First-principles data

Al17 H3 P18 [#8] / r²SCAN / ρ 2.26 g/cm^3 / decomposition energy ΔE_d (compound minus competing phases) 29 meV per atom / cohesive energy 4.04 eV atom⁻¹
RhTl [P6/mmm] / r2SCAN+rVV10 / magnetic moment per atom 0.00 μB/atom
KBaVO4 [Pnma], F on O's site / the study of a defect in HSE06 (on r2SCAN's structures) / acceptor transition level of the defect above the valence band maximum (HSE06) 5.26 eV / min(E_T − E_V, E_C − E_T) for the deepest defect level in HSE06 2.19 eV / impurity donor depth below the bottom of the conduction band with the HSE06 hybrid functional 2.19 eV
Ca1 O3 Sr2 [#70] / r2SCAN+rVV10 / V/N 15.8 Å³/atom